{"formula": "ordered Si0.125Ge0.875N2", "sg": "R-3", "xc": "DFT (r2SCAN)", "remark": "doubtful", "hole effective mass m_h* harmonically averaged over directions [m₀]": 0.517}
{"formula": "CaPb2Te3", "sg": "P-3m1", "xc": "DFT (r2SCAN)", "hole effective mass m_h* harmonically averaged over directions [m₀]": 0.208}
{"formula": "InAlTe3", "sg": "Cmc21", "xc": "rVV10", "remark": "doubtful: the gap is so narrow that the bands may be inverted", "hole effective mass m_h* harmonically averaged over directions [m₀]": 0.444}
{"formula": "Fr2TeS2", "sg": "Cmc21", "xc": "TASK", "hole effective mass m_h* harmonically averaged over directions [m₀]": 6.158}
{"formula": "ordered InSe0.5S0.5", "case": "two-dimensional crystal", "xc": "DFT (r2SCAN)", "remark": "doubtful", "hole effective mass m_h* harmonically averaged over directions [m₀]": 4.051}
{"formula": "Ba2SnTe3", "sg": "C2/c", "xc": "WC", "remark": "doubtful", "hole effective mass m_h* harmonically averaged over directions [m₀]": 1.306}
{"formula": "KCN6O2", "sg": "P-1", "xc": "DFT (r2SCAN)", "remark": "doubtful", "hole effective mass m_h* harmonically averaged over directions [m₀]": 2.823}
{"formula": "ordered GaTe0.5Se0.5", "sg": "P3m1", "xc": "rev-vdW-DF2", "hole effective mass m_h* harmonically averaged over directions [m₀]": 0.193}
{"formula": "In3Ga3SSe5", "sg": "Cm", "xc": "rVV10", "remark": "doubtful: the gap is so narrow that the bands may be inverted", "hole effective mass m_h* harmonically averaged over directions [m₀]": 0.147}
{"formula": "SnSe", "sg": "P21/m", "experiment": "SnSe (orthorhombic, distorted NaCl, Pnma): hole mass 0.15 m_e", "xc": "r2SCAN+rVV10", "hole effective mass m_h* harmonically averaged over directions [m₀]": 0.131}
{"formula": "CaBiBS4", "sg": "C2/m", "case": "two-dimensional crystal, 1 layer", "xc": "rVV10", "remark": "doubtful", "hole effective mass m_h* harmonically averaged over directions [m₀]": 0.580}
{"formula": "Na4InRh3Se8", "sg": "R-3m", "xc": "TPSS", "hole effective mass m_h* harmonically averaged over directions [m₀]": 0.705}
{"formula": "YNbSe4", "sg": "I41/a", "xc": "DFT (r2SCAN)", "hole effective mass m_h* harmonically averaged over directions [m₀]": 0.838}
{"formula": "ordered In0.2Ga0.8P0.8As0.2", "sg": "Cm", "xc": "SCAN+rVV10", "hole effective mass m_h* harmonically averaged over directions [m₀]": 0.194}
{"formula": "LaH2I", "sg": "R-3m", "case": "two-dimensional crystal, 1 layer", "xc": "optB88-vdW", "hole effective mass m_h* harmonically averaged over directions [m₀]": 0.409}
{"formula": "Cu2MoSe4", "sg": "P-42m", "xc": "DFT (LDA)", "hole effective mass m_h* harmonically averaged over directions [m₀]": 1.008}
{"formula": "BeAg2SnTe4", "sg": "I-4", "xc": "BEEF-vdW", "hole effective mass m_h* harmonically averaged over directions [m₀]": 0.173}
{"formula": "ordered Hf0.5Ti0.5NiSi0.5Ge0.5", "sg": "Cm", "xc": "DFT (r2SCAN)", "hole effective mass m_h* harmonically averaged over directions [m₀]": 0.714, "mixing energy relative to HfTiNi2Si2 and HfTiNi2Ge2 in the R3m structure [meV per atom]": -0.824}
{"formula": "K2Rb2CdP2", "sg": "R3m", "xc": "SCAN+rVV10", "remark": "doubtful", "hole effective mass m_h* harmonically averaged over directions [m₀]": 2.496}
{"formula": "Li3Al2GaO6", "sg": "C2/m", "xc": "AK13", "hole effective mass m_h* harmonically averaged over directions [m₀]": 1.617}
{"formula": "Ac4O4Br3Cl", "sg": "I4mm", "xc": "DFT (r2SCAN)", "hole effective mass m_h* harmonically averaged over directions [m₀]": 0.847, "highest Γ-point phonon frequency of the simulation cell [cm-1]": 486.1, "mixing energy relative to AcOBr and AcOCl in the P4/nmm structure [meV per atom]": 4.320}
{"formula": "Pb6Te3SeS2", "sg": "Pmmm", "xc": "DFT (r2SCAN)", "remark": "doubtful", "hole effective mass m_h* harmonically averaged over directions [m₀]": 0.118}
{"formula": "Pb2CdSeTe2", "sg": "C2/m", "xc": "TPSS", "hole effective mass m_h* harmonically averaged over directions [m₀]": 0.256}
{"formula": "MgCdZnS3", "sg": "P63mc", "xc": "r2SCAN+SOC", "hole effective mass m_h* harmonically averaged over directions [m₀]": 0.641}